Relaxed structures from a DFT study of interstitial H in amorphous In-Sn-Zn oxide (In:Sn:Zn = 3:1:2)

They can include metastable forms and reference structures, such as a clean host or a free molecule. Learned potentials proposed many of the starting structures, and made any amorphous part.

A periodic cell (HIn30O85Sn10Zn20, charge +1), relaxed in r2SCAN:
146
Lattice="12.3148 0 0 0 12.3148 0 0 0 12.3148" pbc="T T T"
O 5.723 6.775 0.028
O 11.055 11.55 0.125
In 3.521 3.859 0.174
In 3.005 10.314 0.186
In 7.777 2.566 0.35
O 3.596 8.219 0.277
Zn 11.47 2.703 0.508
O 1.532 11.782 0.524
Zn 1.879 1.434 0.552
O 2.075 5.267 0.587
O 10.168 8.531 0.739
Zn 6.649 10.995 0.761
O 6.179 1.348 0.926
In 9.852 5.357 0.939
O 11.868 4.596 0.976
O 8.197 6.635 0.955
Zn 2.213 7.126 1.015
Sn 6.622 5.365 1.127
O 6.737 9.058 1.083
O 8.933 0.94 1.29
O 5.011 4.183 1.525
Sn 11.82 7.999 1.602
Zn 8.546 8.374 1.806
In 5.072 8.076 1.858
O 11.652 1.5 2
O 7.988 4.106 2.049
In 12.297 11.827 2.037
O 2.131 2.75 2.052
O 2.991 9.853 2.241
In 1.064 4.612 2.431
O 10.665 6.622 2.56
O 12.041 9.789 2.57
O 1.157 7.538 2.668
O 6.277 11.399 2.736
O 5.855 6.347 2.91
In 6.148 1.213 2.988
Sn 9.912 1.285 3.026
O 8.775 9.753 3.07
In 4.303 10.961 3.32
In 4.539 4.671 3.499
O 2.687 5.449 3.535
O 1.402 12.047 3.599
O 4.226 0.674 3.839
In 2.317 1.639 3.785
O 10.144 3.095 3.8
O 5.162 8.931 3.855
In 1.613 9.412 3.857
O 10.862 12.087 3.932
O 8.064 1.337 4.024
O 5.912 3.082 3.98
In 8.139 3.787 4.114
In 7.09 9.978 4.24
In 10.51 9.993 4.158
O 0.159 4.848 4.362
In 10.855 6.2 4.611
Zn 6.117 6.913 4.944
O 3.161 10.63 5.055
O 0.71 1.933 5.213
O 3.379 3.021 5.205
O 7.524 8.151 5.242
O 9.098 5.308 5.253
In 1.813 6.142 5.289
O 2.546 8.098 5.34
O 10.407 8.143 5.276
O 0.107 10.006 5.279
Zn 11.402 3.144 5.373
O 5.161 5.231 5.515
In 0.367 12.131 5.552
O 9.001 10.515 5.722
O 5.757 10.728 5.806
Zn 3.938 12.293 5.916
Zn 8.211 1.583 5.968
Sn 5.325 3.156 6.017
Sn 4.168 9.21 6.046
O 7.334 3.373 6.133
H 9.455 11.166 6.29
O 0.023 6.665 6.384
O 9.853 2.56 6.586
Sn 8.921 8.551 6.623
In 1.899 3.078 6.655
O 5.143 7.628 6.747
Zn 12.162 8.602 6.683
O 5.07 1.258 6.8
O 2.111 0.105 6.859
O 0.012 3.728 7.138
O 11.143 11.939 7.126
In 8.813 4.56 7.206
O 2.372 5.276 7.237
Zn 6.789 11.295 7.334
Zn 4.389 5.755 7.367
O 8.019 0.577 7.586
O 8.442 6.917 7.826
O 4.853 3.738 7.91
O 10.473 9.016 7.918
O 7.627 9.53 7.899
O 3.821 10.052 7.883
In 10.028 1.123 8.125
Sn 0.055 5.468 8.094
O 0.833 9.739 8.121
In 6.535 7.811 8.402
O 10.386 5.2 8.473
Sn 2.204 11.213 8.497
In 4.196 1.774 8.717
O 2.32 2.677 8.665
Sn 11.392 10.681 8.74
O 8.003 3.895 9.029
O 5.543 6.128 9.031
O 12.097 7.139 9.163
O 6.526 11.479 9.314
Zn 7.192 1.018 9.388
O 0.545 12.194 9.394
Zn 2.606 4.936 9.464
In 9.991 7.16 9.476
O 3.603 12.27 9.474
O 10.847 2.318 9.561
In 0.584 2.322 9.711
O 9.805 11.659 9.655
In 6.057 4.183 9.821
O 2.574 6.933 9.818
Zn 8.09 10.328 9.765
O 0.7 4.554 9.915
In 4.782 10.524 9.921
O 5.703 2.024 10.126
In 9.699 3.952 10.247
In 1.121 8.401 10.151
O 5.712 8.648 10.214
O 2.542 10.004 10.436
O 8.7 8.504 10.489
O 11.77 9.754 10.502
O 4.103 4.717 10.679
In 4.373 6.996 10.775
O 8.39 1.499 10.855
O 10.381 5.807 11.155
Zn 0.304 11.898 11.293
Zn 0.184 5.572 11.595
Zn 10.145 9.604 11.561
O 0.366 1.736 11.662
O 7.013 4.289 11.741
Zn 7.197 8.076 11.722
Sn 9.424 0.099 11.76
Zn 4.957 0.965 11.761
O 3.336 1.964 11.777
O 8.199 10.87 11.815
O 4.867 11.263 12.026
O 0.542 7.529 12.198
O 9.725 3.399 12.288

A periodic cell (HIn30O85Sn10Zn20, charge +1), relaxed in HSE06:
146
Lattice="12.3148 0 0 0 12.3148 0 0 0 12.3148" pbc="T T T"
O 5.751 6.764 0.01
In 3.536 3.898 0.149
O 11.043 11.556 0.103
In 2.997 10.335 0.201
O 3.632 8.24 0.327
In 7.783 2.564 0.352
Zn 11.462 2.711 0.521
O 1.522 11.811 0.532
Zn 1.869 1.468 0.57
O 2.091 5.273 0.614
O 10.188 8.516 0.739
Zn 6.643 10.983 0.761
O 6.182 1.366 0.938
In 9.879 5.376 0.91
O 11.879 4.604 0.972
O 8.21 6.599 0.969
Zn 2.223 7.143 1.014
Sn 6.632 5.346 1.12
O 6.778 9.046 1.056
O 8.928 0.939 1.278
O 4.992 4.222 1.519
Sn 11.834 8.005 1.613
In 5.136 8.055 1.829
Zn 8.569 8.365 1.8
O 11.614 1.467 1.977
O 2.081 2.744 2.101
O 7.956 4.073 2.057
In 12.307 11.822 2.053
O 2.921 9.939 2.247
In 1.072 4.619 2.438
O 10.684 6.623 2.55
O 12.024 9.792 2.571
O 1.168 7.563 2.672
O 6.268 11.397 2.739
O 5.875 6.337 2.898
In 6.127 1.206 2.989
Sn 9.892 1.257 3.015
O 8.765 9.723 3.098
In 4.306 10.938 3.319
In 4.548 4.684 3.494
O 2.687 5.42 3.578
O 1.369 12.073 3.634
O 4.209 0.652 3.835
In 2.307 1.639 3.813
O 10.134 3.047 3.808
O 5.176 8.929 3.781
In 1.614 9.411 3.865
O 10.835 12.071 3.915
O 8.047 1.332 4.013
O 5.879 3.068 3.979
In 8.145 3.761 4.106
In 7.073 9.951 4.235
In 10.504 9.989 4.16
O 0.149 4.883 4.347
In 10.844 6.203 4.6
Zn 6.117 6.917 4.934
O 3.176 10.606 5.047
O 3.371 2.996 5.235
O 0.712 1.926 5.255
O 9.123 5.265 5.25
In 1.806 6.151 5.298
O 2.552 8.098 5.345
O 10.399 8.133 5.274
O 7.524 8.15 5.259
O 0.105 10.003 5.27
Zn 11.397 3.124 5.373
O 5.175 5.219 5.503
In 0.372 12.122 5.572
O 9.022 10.508 5.737
O 5.752 10.683 5.809
Zn 3.923 12.297 5.904
Zn 8.209 1.572 5.968
Sn 5.32 3.146 6.005
O 7.33 3.362 6.109
Sn 4.144 9.215 6.086
H 9.497 11.144 6.298
O 0.035 6.676 6.394
O 9.847 2.544 6.605
Sn 8.928 8.555 6.624
In 1.893 3.109 6.661
O 5.143 7.638 6.734
Zn 12.16 8.614 6.686
O 5.065 1.257 6.792
O 2.11 0.044 6.858
O 0.015 3.773 7.113
O 11.152 11.935 7.142
In 8.829 4.516 7.195
O 2.388 5.29 7.245
Zn 4.414 5.744 7.345
Zn 6.802 11.278 7.33
O 8.023 0.571 7.593
O 8.452 6.941 7.828
O 4.861 3.727 7.896
O 10.481 9.029 7.907
O 7.632 9.521 7.898
O 3.801 10.033 7.909
In 10.026 1.104 8.133
Sn 0.029 5.484 8.087
O 0.836 9.741 8.14
In 6.538 7.809 8.381
O 10.375 5.209 8.461
Sn 2.198 11.211 8.515
O 2.296 2.614 8.633
In 4.19 1.767 8.697
Sn 11.399 10.679 8.752
O 8.004 3.926 9.03
O 5.55 6.133 9.021
O 12.096 7.137 9.173
O 6.518 11.462 9.312
Zn 7.181 0.996 9.402
Zn 2.603 5.019 9.448
O 0.542 12.175 9.401
O 10.852 2.342 9.527
In 9.991 7.164 9.464
O 3.609 12.264 9.458
In 0.579 2.358 9.708
O 9.815 11.658 9.654
In 6.052 4.182 9.809
Zn 8.097 10.322 9.757
O 0.715 4.575 9.887
O 2.585 6.981 9.868
In 4.778 10.526 9.933
O 5.687 2.026 10.103
In 9.696 3.954 10.238
In 1.112 8.419 10.155
O 5.714 8.65 10.191
O 8.722 8.501 10.485
O 11.759 9.732 10.49
O 2.542 10.01 10.465
O 4.1 4.74 10.656
In 4.399 7.015 10.772
O 8.396 1.491 10.861
O 10.383 5.801 11.133
Zn 0.3 11.956 11.305
O 0.37 1.774 11.648
Zn 0.187 5.588 11.589
Zn 10.157 9.609 11.574
O 6.983 4.263 11.741
Zn 7.216 8.07 11.699
Sn 9.41 0.09 11.764
Zn 4.954 0.984 11.776
O 3.344 1.996 11.824
O 8.195 10.872 11.808
O 4.858 11.267 12.028
O 0.546 7.537 12.214
O 9.716 3.42 12.279

A periodic cell (HIn30O85Sn10Zn20, charge +1), relaxed in r2SCAN:
146
Lattice="12.3148 0 0 0 12.3148 0 0 0 12.3148" pbc="T T T"
In 3.492 3.848 0.146
O 11.045 11.555 0.15
In 3.031 10.318 0.212
In 7.77 2.568 0.346
O 3.575 8.206 0.258
Zn 11.448 2.702 0.508
Zn 1.862 1.414 0.573
O 2.062 5.261 0.588
O 1.53 11.755 0.581
O 10.18 8.45 0.668
Zn 6.672 11.033 0.767
O 6.2 1.291 0.911
In 9.864 5.383 0.92
O 11.862 4.593 0.973
O 8.183 6.607 0.97
Zn 2.203 7.12 1.042
O 6.73 9.08 1.043
Sn 6.593 5.355 1.102
O 8.954 0.967 1.284
O 5.001 4.132 1.484
Sn 11.817 8.034 1.624
Zn 8.548 8.359 1.736
In 5.066 8.1 1.819
O 11.664 1.525 2.024
O 7.942 4.088 2.039
O 2.136 2.736 2.07
In 12.252 11.828 2.069
O 3.115 9.806 2.271
In 1.043 4.579 2.431
O 10.695 6.623 2.568
O 11.988 9.805 2.613
O 1.17 7.604 2.683
O 5.765 6.329 2.849
O 6.333 11.4 2.768
In 6.144 1.222 2.979
Sn 9.908 1.325 3.03
O 8.811 9.666 3.031
In 4.482 4.624 3.445
In 4.391 10.922 3.387
O 2.66 5.468 3.499
O 1.392 12.003 3.618
O 4.234 0.652 3.835
In 2.314 1.601 3.789
O 10.14 3.144 3.791
O 5.306 8.865 3.88
In 1.611 9.459 3.863
O 10.836 12.116 3.937
O 8.054 1.394 4.015
O 5.878 3.088 3.968
In 8.13 3.821 4.095
In 7.179 9.984 4.249
In 10.433 10.06 4.266
O 0.17 4.839 4.373
In 10.909 6.228 4.618
Zn 5.815 7 4.84
H 8.197 6.993 4.982
O 3.172 10.631 5.07
O 0.704 1.919 5.212
O 3.351 3.001 5.194
O 9.066 5.415 5.196
O 7.612 7.755 5.212
In 1.843 6.151 5.285
O 2.583 8.11 5.34
O 10.389 8.151 5.317
O 0.097 10.016 5.308
Zn 11.411 3.158 5.361
O 5.029 5.244 5.481
In 0.394 12.129 5.591
O 8.741 10.413 5.663
O 5.741 10.693 5.825
Zn 3.962 12.312 5.923
Zn 8.189 1.632 5.958
Sn 5.303 3.188 5.994
O 7.318 3.454 6.099
Sn 4.142 9.246 6.138
O 0.049 6.687 6.373
O 9.833 2.625 6.559
In 1.886 3.068 6.657
O 5.161 7.649 6.736
Zn 12.176 8.62 6.717
Sn 8.946 8.657 6.677
O 5.093 1.29 6.777
O 2.158 0.11 6.888
O 0.008 3.744 7.122
In 8.813 4.615 7.183
O 2.356 5.282 7.245
Zn 6.953 11.294 7.248
O 11.263 12.024 7.183
Zn 4.369 5.757 7.369
O 8.013 0.65 7.586
O 8.48 6.957 7.826
O 4.847 3.75 7.896
O 7.58 9.505 7.923
O 10.493 9.076 7.951
O 3.802 10.034 7.958
In 10.032 1.15 8.072
Sn 0.066 5.479 8.09
O 0.846 9.77 8.145
In 6.549 7.776 8.415
O 10.395 5.216 8.454
Sn 2.215 11.237 8.552
In 4.203 1.782 8.692
O 2.316 2.679 8.669
Sn 11.413 10.732 8.756
O 8.001 3.95 9.01
O 5.519 6.124 9.02
O 12.101 7.167 9.145
O 6.564 11.486 9.283
Zn 7.186 1.025 9.385
O 10.847 2.32 9.542
Zn 2.594 4.929 9.458
In 10.001 7.169 9.489
O 0.585 12.225 9.451
O 3.644 12.286 9.489
In 0.586 2.296 9.733
O 9.81 11.686 9.655
In 6.054 4.185 9.812
O 2.557 6.937 9.806
Zn 8.102 10.347 9.774
O 0.691 4.554 9.914
In 4.828 10.543 9.922
O 5.695 2.036 10.119
In 9.701 3.953 10.228
In 1.119 8.417 10.174
O 5.701 8.642 10.207
O 8.697 8.52 10.482
O 11.787 9.803 10.528
O 2.531 10.032 10.467
O 4.092 4.717 10.666
O 8.387 1.521 10.848
In 4.349 7 10.77
O 10.391 5.806 11.14
Zn 0.322 11.834 11.332
Zn 0.199 5.578 11.602
Zn 10.143 9.638 11.577
Sn 9.443 0.13 11.743
Zn 4.948 0.969 11.749
O 0.351 1.727 11.687
O 7.001 4.282 11.725
Zn 7.164 8.106 11.681
O 3.313 1.943 11.784
O 8.229 10.889 11.823
O 4.885 11.264 12.024
O 0.547 7.537 12.215
O 9.715 3.419 12.28
O 5.727 6.779 12.31

A periodic cell (HIn30O85Sn10Zn20, charge +1), relaxed in HSE06:
146
Lattice="12.3148 0 0 0 12.3148 0 0 0 12.3148" pbc="T T T"
In 3.504 3.885 0.118
O 11.031 11.56 0.132
In 3.023 10.338 0.23
In 7.773 2.564 0.347
O 3.624 8.223 0.308
Zn 11.437 2.711 0.518
Zn 1.85 1.447 0.589
O 2.077 5.27 0.61
O 1.519 11.784 0.591
O 10.204 8.424 0.666
Zn 6.669 11.027 0.769
O 6.198 1.302 0.921
In 9.909 5.416 0.88
O 11.88 4.6 0.966
O 8.204 6.552 1.022
Zn 2.22 7.14 1.044
O 6.776 9.072 1.013
Sn 6.605 5.33 1.097
O 8.947 0.964 1.266
O 4.974 4.174 1.478
Sn 11.837 8.041 1.633
Zn 8.572 8.337 1.73
In 5.144 8.076 1.789
O 11.622 1.498 2.005
O 2.087 2.728 2.118
O 7.875 4.024 2.055
In 12.256 11.83 2.086
O 3.047 9.887 2.278
In 1.052 4.586 2.44
O 10.73 6.627 2.562
O 11.979 9.809 2.608
O 1.186 7.628 2.686
O 5.781 6.319 2.836
O 6.323 11.399 2.773
In 6.121 1.219 2.979
Sn 9.88 1.3 3.017
O 8.805 9.629 3.049
In 4.493 4.64 3.442
In 4.394 10.898 3.39
O 2.657 5.438 3.544
O 1.36 12.03 3.652
O 4.219 0.629 3.836
In 2.307 1.601 3.818
O 10.122 3.098 3.8
O 5.337 8.865 3.805
In 1.611 9.463 3.868
O 10.797 12.096 3.907
O 8.034 1.381 4.004
O 5.835 3.069 3.972
In 8.132 3.8 4.09
In 7.176 9.98 4.242
In 10.425 10.054 4.26
O 0.153 4.865 4.359
In 10.897 6.234 4.61
Zn 5.816 7.017 4.825
H 8.194 6.955 5.026
O 3.181 10.606 5.063
O 3.341 2.979 5.228
O 9.078 5.384 5.199
O 7.62 7.726 5.236
O 0.708 1.909 5.254
In 1.831 6.161 5.296
O 10.385 8.147 5.315
O 0.092 10.018 5.296
Zn 11.409 3.14 5.355
O 2.581 8.109 5.353
O 5.049 5.236 5.469
In 0.408 12.118 5.619
O 8.729 10.393 5.652
O 5.727 10.654 5.828
Zn 3.957 12.311 5.914
Zn 8.189 1.62 5.956
Sn 5.296 3.179 5.985
O 7.313 3.44 6.075
Sn 4.111 9.25 6.178
O 0.053 6.695 6.379
O 9.829 2.611 6.573
In 1.879 3.098 6.665
O 5.157 7.663 6.72
Zn 12.172 8.631 6.716
Sn 8.951 8.656 6.674
O 5.089 1.291 6.776
O 2.164 0.047 6.891
O 0.011 3.787 7.097
In 8.826 4.572 7.172
Zn 6.949 11.278 7.248
O 11.275 12.024 7.2
O 2.369 5.299 7.255
Zn 4.396 5.747 7.343
O 8.022 0.638 7.589
O 8.49 6.981 7.833
O 4.853 3.743 7.883
O 10.498 9.096 7.932
O 7.587 9.498 7.918
O 3.783 10.015 7.989
In 10.034 1.136 8.076
Sn 0.041 5.493 8.084
O 0.848 9.775 8.163
O 10.384 5.224 8.441
In 6.55 7.775 8.388
O 2.293 2.616 8.639
Sn 2.211 11.236 8.575
In 4.196 1.778 8.675
Sn 11.419 10.732 8.766
O 8.004 3.976 9.012
O 5.528 6.131 9.008
O 12.1 7.167 9.149
O 6.558 11.472 9.283
Zn 7.181 1.009 9.393
Zn 2.594 5.015 9.44
O 10.853 2.345 9.508
In 10.001 7.171 9.476
O 0.584 12.214 9.459
O 3.651 12.281 9.479
In 0.583 2.321 9.729
O 9.821 11.688 9.655
In 6.051 4.185 9.799
Zn 8.116 10.346 9.76
O 0.71 4.574 9.886
O 2.569 6.986 9.86
In 4.826 10.549 9.935
O 5.683 2.039 10.095
In 9.7 3.954 10.221
In 1.109 8.435 10.178
O 5.706 8.646 10.183
O 8.724 8.521 10.477
O 11.779 9.789 10.516
O 2.527 10.039 10.499
O 4.09 4.742 10.644
In 4.378 7.018 10.772
O 8.396 1.515 10.852
O 10.4 5.802 11.112
Zn 0.316 11.884 11.346
Zn 0.226 5.588 11.599
Zn 7.173 8.126 11.642
Zn 10.156 9.638 11.592
Sn 9.428 0.119 11.743
O 0.352 1.762 11.674
O 6.971 4.253 11.725
Zn 4.942 0.987 11.761
O 3.318 1.974 11.825
O 8.223 10.891 11.812
O 4.875 11.266 12.026
O 0.559 7.548 12.229
O 9.704 3.448 12.276
O 5.774 6.769 12.287

A periodic cell (HIn30O85Sn10Zn20, charge +1), relaxed in r2SCAN:
146
Lattice="12.3148 0 0 0 12.3148 0 0 0 12.3148" pbc="T T T"
O 9.753 3.429 0.027
O 11.043 11.55 0.116
In 3.537 3.813 0.184
In 3.029 10.299 0.183
In 7.747 2.522 0.337
O 3.662 8.174 0.309
Zn 11.524 2.706 0.416
O 1.527 11.759 0.535
Zn 1.868 1.402 0.563
O 10.203 8.398 0.65
O 2.157 5.283 0.673
Zn 6.715 11.022 0.788
O 6.171 1.291 0.915
O 11.929 4.599 1.004
O 6.82 9.049 1.038
Sn 6.683 5.356 1.061
O 8.414 6.392 1.085
Zn 2.257 7.177 1.135
O 8.958 0.951 1.237
O 5.045 4.205 1.482
In 9.892 4.923 1.618
Sn 11.804 7.965 1.645
In 5.169 8.067 1.835
Zn 8.597 8.238 1.752
O 11.713 1.527 1.944
In 12.276 11.809 2.042
O 2.171 2.741 2.067
O 7.869 3.968 2.071
O 2.966 9.87 2.234
In 1.099 4.575 2.504
O 11.993 9.777 2.587
O 10.736 6.58 2.701
O 1.152 7.54 2.725
O 6.326 11.391 2.747
Sn 9.954 1.38 2.932
O 5.896 6.324 2.859
In 6.154 1.196 2.978
O 8.823 9.651 2.975
In 4.342 10.908 3.324
O 10.131 3.332 3.437
In 4.564 4.674 3.46
O 2.696 5.427 3.598
O 1.383 12.06 3.606
O 4.25 0.631 3.835
In 2.357 1.614 3.8
O 5.198 8.925 3.8
In 1.575 9.451 3.862
O 10.842 12.168 3.867
O 8.127 1.441 3.966
O 5.88 3.049 3.978
In 8.091 3.753 4.149
In 7.167 9.944 4.225
In 10.406 10.112 4.229
O 0.151 4.822 4.444
In 10.871 6.255 4.755
Zn 6.108 6.877 4.929
O 3.135 10.609 5.031
O 0.723 1.969 5.211
O 3.381 2.988 5.224
O 9.11 5.273 5.242
O 7.516 8.061 5.195
Zn 11.461 3.219 5.348
In 1.819 6.157 5.346
O 10.431 8.207 5.337
O 0.071 10.064 5.281
O 2.506 8.114 5.363
O 5.177 5.206 5.488
O 8.756 10.517 5.632
In 0.406 12.162 5.57
O 5.686 10.728 5.808
Zn 8.241 1.525 5.91
Zn 4.015 12.238 5.921
Sn 5.321 3.131 6.013
O 7.337 3.335 6.131
Sn 4.139 9.216 6.064
O 9.91 2.57 6.39
O 0.012 6.66 6.465
Sn 8.856 8.68 6.563
In 1.915 3.093 6.676
O 5.103 7.61 6.722
Zn 12.119 8.642 6.668
O 5.102 1.248 6.807
O 2.171 0.116 6.869
In 8.768 4.604 7.197
O 2.407 5.265 7.245
Zn 6.943 11.304 7.211
O 11.272 12.024 7.16
O 0.034 3.701 7.258
Zn 4.393 5.737 7.344
O 8.059 0.65 7.577
O 8.413 6.952 7.752
O 4.838 3.727 7.899
O 10.42 9.07 7.93
O 7.561 9.525 7.911
O 3.786 10.025 7.906
In 10.075 1.184 8.019
O 0.81 9.735 8.124
Sn 12.3 5.458 8.192
In 6.495 7.8 8.356
O 10.326 5.185 8.501
Sn 2.191 11.205 8.504
In 4.186 1.745 8.699
O 2.33 2.717 8.706
Sn 11.387 10.718 8.731
O 7.933 3.837 8.957
O 5.518 6.121 9.021
O 12.018 7.132 9.246
O 6.538 11.534 9.243
Zn 7.199 1.075 9.339
In 9.899 7.281 9.333
Zn 2.606 4.893 9.431
O 0.565 12.208 9.407
O 10.791 2.362 9.538
O 3.587 12.263 9.493
O 9.811 11.714 9.632
In 0.539 2.318 9.668
Zn 8.101 10.415 9.718
In 6.016 4.168 9.801
O 2.521 6.885 9.891
In 4.815 10.557 9.875
O 0.676 4.563 10.008
O 5.68 2.014 10.122
In 1.085 8.393 10.184
O 5.654 8.652 10.167
In 9.53 3.925 10.289
O 8.69 8.628 10.464
O 11.772 9.799 10.509
O 2.517 9.985 10.457
O 4.089 4.711 10.695
O 8.408 1.569 10.822
In 4.361 6.974 10.79
O 9.814 5.942 10.995
Zn 0.33 11.822 11.291
O 0.395 1.724 11.62
Zn 7.113 8.28 11.579
Zn 10.146 9.64 11.6
Sn 9.458 0.141 11.689
Zn 4.954 0.915 11.737
O 7.047 4.245 11.687
Zn 0.535 5.531 11.744
H 9.252 6.254 11.735
O 3.343 1.924 11.81
O 8.197 10.945 11.791
O 4.898 11.222 12.007
O 5.877 6.796 12.248
O 0.592 7.504 12.257

A periodic cell (HIn30O85Sn10Zn20, charge +1), relaxed in HSE06:
146
Lattice="12.3148 0 0 0 12.3148 0 0 0 12.3148" pbc="T T T"
O 9.747 3.446 0.009
O 11.026 11.56 0.094
In 3.559 3.849 0.155
In 3.016 10.32 0.2
In 7.749 2.527 0.327
O 3.678 8.188 0.337
Zn 11.511 2.705 0.422
Zn 1.858 1.434 0.591
O 1.514 11.786 0.555
O 2.157 5.269 0.691
O 10.227 8.399 0.663
Zn 6.711 11.01 0.796
O 6.173 1.317 0.927
O 11.929 4.593 1.022
Sn 6.688 5.352 1.047
O 6.85 9.04 1.011
O 8.423 6.368 1.071
Zn 2.26 7.176 1.127
O 8.95 0.961 1.211
O 5.031 4.245 1.476
In 9.893 4.914 1.62
Sn 11.814 7.961 1.66
Zn 8.615 8.225 1.742
In 5.213 8.06 1.799
O 11.684 1.5 1.923
O 2.131 2.726 2.126
O 7.859 3.971 2.064
In 12.276 11.806 2.068
O 2.935 9.927 2.241
In 1.102 4.56 2.52
O 11.996 9.772 2.588
O 10.744 6.574 2.7
O 1.161 7.552 2.726
O 5.905 6.324 2.838
O 6.322 11.392 2.757
Sn 9.931 1.365 2.906
In 6.134 1.19 2.979
O 8.819 9.613 2.998
In 4.354 10.881 3.338
O 10.11 3.307 3.405
In 4.571 4.689 3.453
O 2.689 5.393 3.633
O 1.353 12.08 3.647
O 5.232 8.918 3.736
O 4.242 0.606 3.843
In 2.356 1.605 3.838
O 10.796 12.146 3.813
In 1.574 9.444 3.864
O 8.115 1.442 3.953
O 5.857 3.043 3.969
In 8.091 3.737 4.131
In 7.167 9.924 4.225
In 10.399 10.108 4.226
O 0.136 4.828 4.442
In 10.861 6.256 4.752
Zn 6.085 6.91 4.895
O 3.136 10.576 5.023
O 9.132 5.235 5.239
O 7.507 8.065 5.221
O 0.74 1.952 5.27
O 3.383 2.967 5.251
O 10.422 8.2 5.338
O 0.066 10.061 5.272
Zn 11.481 3.208 5.371
In 1.81 6.159 5.355
O 2.502 8.106 5.374
O 5.192 5.202 5.47
O 8.747 10.507 5.624
In 0.449 12.137 5.619
O 5.654 10.702 5.824
Zn 8.25 1.523 5.905
Zn 4.032 12.225 5.923
Sn 5.322 3.13 6
O 7.335 3.328 6.103
Sn 4.095 9.22 6.119
O 9.914 2.565 6.409
O 0.014 6.66 6.467
Sn 8.86 8.684 6.563
In 1.927 3.128 6.688
O 5.096 7.625 6.71
Zn 12.11 8.649 6.671
O 5.107 1.257 6.805
O 2.199 0.045 6.888
In 8.789 4.553 7.179
O 2.43 5.28 7.245
Zn 6.943 11.29 7.21
O 11.293 12.022 7.18
O 0.054 3.74 7.255
Zn 4.421 5.732 7.318
O 8.072 0.643 7.575
O 8.422 6.977 7.751
O 4.848 3.724 7.882
O 10.424 9.089 7.919
O 7.567 9.521 7.908
In 10.08 1.163 8.023
O 3.768 9.996 7.952
O 0.814 9.74 8.137
Sn 12.271 5.474 8.191
In 6.498 7.801 8.329
O 10.315 5.188 8.483
Sn 2.192 11.194 8.548
In 4.184 1.738 8.681
O 2.321 2.674 8.687
Sn 11.399 10.715 8.745
O 7.932 3.851 8.948
O 5.527 6.131 9.01
O 12.007 7.136 9.245
O 6.538 11.525 9.241
Zn 7.193 1.065 9.341
In 9.89 7.289 9.322
Zn 2.603 4.964 9.416
O 0.569 12.195 9.419
O 10.801 2.381 9.503
O 3.605 12.256 9.489
O 9.824 11.713 9.632
In 0.541 2.354 9.665
Zn 8.115 10.415 9.706
In 6.013 4.171 9.781
O 2.531 6.928 9.923
In 4.825 10.563 9.895
O 0.689 4.588 9.989
O 5.667 2.02 10.101
O 5.664 8.655 10.147
In 1.074 8.4 10.195
In 9.525 3.92 10.272
O 8.717 8.639 10.461
O 11.771 9.781 10.5
O 2.505 9.992 10.487
O 4.089 4.735 10.671
O 8.416 1.567 10.818
In 4.381 6.997 10.78
O 9.775 5.934 10.955
Zn 0.322 11.887 11.311
O 0.405 1.761 11.607
Zn 7.129 8.28 11.553
Zn 10.169 9.638 11.608
Sn 9.437 0.131 11.684
O 7.013 4.228 11.685
H 9.244 6.233 11.716
Zn 4.949 0.933 11.751
Zn 0.538 5.523 11.764
O 8.177 10.956 11.781
O 3.35 1.952 11.862
O 4.883 11.227 12.013
O 5.888 6.791 12.233
O 0.588 7.497 12.273
